DFT results

Calculations on olivine-type Mg2SnSe4 with a fit to the RPA's screening (on r2SCAN's bands) yield a screening parameter μ of 1.18 Å⁻¹.
With a fit to the RPA's screening (on r2SCAN's bands), we obtain for molybdenyl nitrate [P21/c, no. 14] a screening parameter μ of 1.32 Å⁻¹.
Calculations on Cd7Al8SnSb8Te8 [P1, no. 1] with a fit to the RPA's screening (on r2SCAN's bands) yield a screening parameter μ of 1.13 Å⁻¹.
Calculations on BiSc3S6 [P21/m, no. 11] with a fit to the RPA's screening (on r2SCAN's bands) yield a screening parameter μ of 1.29 Å⁻¹.
With a fit to the RPA's screening (on r2SCAN's bands), we obtain for Sr3OTe2 [C2/c, no. 15] a screening parameter μ of 1.17 Å⁻¹.
Calculations on zinc-blende magnesium sulfide with a fit to the RPA's screening (on r2SCAN's bands) yield a screening parameter μ of 1.19 Å⁻¹.
With a fit to the RPA's screening (on r2SCAN's bands), we obtain for Tl3Sb2Cl9 [Pnma, no. 62] a screening parameter μ of 1.18 Å⁻¹.
With a fit to the RPA's screening (on r2SCAN's bands), we obtain for chalcopyrite-type zinc germanium phosphide a screening parameter μ of 1.25 Å⁻¹.
Calculations on Cu3TaTeSe2S [Cm, no. 8] with a fit to the RPA's screening (on r2SCAN's bands) yield a screening parameter μ of 1.27 Å⁻¹.
Calculations on AgCdGaTe3 [C2221] with a fit to the RPA's screening (on r2SCAN's bands) yield a screening parameter μ of 1.15 Å⁻¹.
With a fit to the RPA's screening (on r2SCAN's bands), we obtain for Li2BaSnS4 [I-42m, no. 121] a screening parameter μ of 1.21 Å⁻¹.
With a fit to the RPA's screening (on r2SCAN's bands), we obtain for epsilon-silver vanadium oxide a screening parameter μ of 1.38 Å⁻¹.
With a fit to the RPA's screening (on r2SCAN's bands), we obtain for CuGa5Se8 [P-42m, no. 111] a screening parameter μ of 1.22 Å⁻¹.
With a fit to the RPA's screening (on r2SCAN's bands), we obtain for IrSiTe [Pbca, no. 61] a screening parameter μ of 1.37 Å⁻¹.
Calculations on Ba3Al3N5 [P-1, no. 2] with a fit to the RPA's screening (on r2SCAN's bands) yield a screening parameter μ of 1.32 Å⁻¹.
Calculations on BaGa2SiSe6 [P1, no. 1] with a fit to the RPA's screening (on r2SCAN's bands) yield a screening parameter μ of 1.20 Å⁻¹.